Hf2Au2InGa [R3m], 1 + 1 superlattice | LDA | reciprocal of the direction-averaged inverse hole effective mass 0.749 m0
ordered GaTe₀.₂₅Se₀.₂₅S₀.₅ [P3m1, trigonal], (1,1) superlattice | rev-vdW-DF2 (remark: doubtful: the gap is so narrow that the bands may be inverted) | reciprocal of the direction-averaged inverse hole effective mass 0.246 m0
ScAgS₂ [I4̄2d, tetragonal] | PBEsol | reciprocal of the direction-averaged inverse hole effective mass 1.111 m0
ordered RbSr₀.₅Ca₀.₅As [P4̄m2, tetragonal] | SCAN | reciprocal of the direction-averaged inverse hole effective mass 1.091 m0
InKO₂ [P6₃/mmc, hexagonal] | LDA (remark: doubtful) | reciprocal of the direction-averaged inverse hole effective mass 1.611 m0
RbScSe2 [R3m] | revTPSS | reciprocal of the direction-averaged inverse hole effective mass 0.477 m0
CdAgRbSe₂ [I4̄m2, tetragonal] | PBEsol (remark: doubtful) | reciprocal of the direction-averaged inverse hole effective mass 1.372 m0
CsKNb2N4 [F-43m] | HSE06 (remark: doubtful) | reciprocal of the direction-averaged inverse hole effective mass 0.490 m0
ordered Sc₀.₅In₀.₅N [P4̄2₁m, tetragonal], (2,2) superlattice | PBEsol (remark: doubtful) | reciprocal of the direction-averaged inverse hole effective mass 1.740 m0
ordered Hf₀.₅Zr₀.₅SnS₄ [P2/m, monoclinic], (1,1) superlattice | r2SCAN+D3(BJ) | reciprocal of the direction-averaged inverse hole effective mass 0.711 m0 | median photon energy hν for optical transitions 5.239 eV
HfO₂ [Pmn2₁, orthorhombic] | PBEsol+SOC (remark: doubtful) | reciprocal of the direction-averaged inverse hole effective mass 3.293 m0
ordered RuPSe₀.₅S₀.₅ [Pc, monoclinic], (2,2) superlattice | PBEsol | reciprocal of the direction-averaged inverse hole effective mass 0.619 m0
CaSeO4 [I41/a] | SG4 | reciprocal of the direction-averaged inverse hole effective mass 6.402 m0
MgZnSbN3 [Cm], 2 + 2 superlattice | PBEsol | reciprocal of the direction-averaged inverse hole effective mass 0.368 m0
ordered Cd₀.₇₅Mg₀.₂₅Se [R3m, rhombohedral] | PBEsol | reciprocal of the direction-averaged inverse hole effective mass 0.220 m0
VGd₂AsO₈ [Pmma, orthorhombic], (2,2) superlattice | PBEsol+U (remark: doubtful) | reciprocal of the direction-averaged inverse hole effective mass 1.621 m0
ThPbS3 [P21/m] | PBEsol | reciprocal of the direction-averaged inverse hole effective mass 0.622 m0
ordered TlKSe₀.₅S₀.₅ [P2₁/c, monoclinic], (2,2) superlattice | PBEsol | reciprocal of the direction-averaged inverse hole effective mass 1.962 m0
La2TaNbO8 [Cm], 1 + 1 superlattice | PBEsol (remark: doubtful) | reciprocal of the direction-averaged inverse hole effective mass 2.358 m0
SnSeS [I212121], 1 + 1 superlattice | HSE06 | reciprocal of the direction-averaged inverse hole effective mass 0.666 m0
ordered KZn₀.₅Cd₀.₅F₃ [P4/mmm, tetragonal], (1,1) superlattice | BLYP+D3(BJ) (remark: doubtful) | reciprocal of the direction-averaged inverse hole effective mass 0.899 m0
Sc2C3N6 [C2/m] | PBEsol | reciprocal of the direction-averaged inverse hole effective mass 1.118 m0 | median photon energy hν for optical transitions 5.383 eV
NaSrSb [F-43m] | r2SCAN+D3(BJ) | reciprocal of the direction-averaged inverse hole effective mass 3.295 m0
Li₂GeSe₃ [Cc, monoclinic] | LDA | reciprocal of the direction-averaged inverse hole effective mass 0.528 m0